Simulation summary

r²SCAN+rVV10 on rev-vdW-DF2 geometries gives an ordered monolayer of the phosphonic acid C7H9O3P (R-PO(OH)2 → RPO3H* + H*, R = benzyl, H* on a surface anion) on clean TiO<sub>2</sub> anatase (101) (3.45 molecules/nm², 2 per cell) (remark: this kind of calculation missed its lab check; such changes were mostly too negative) a ΔWF upon coating (vacuum-level offset, band bending not included) of -1.04 eV.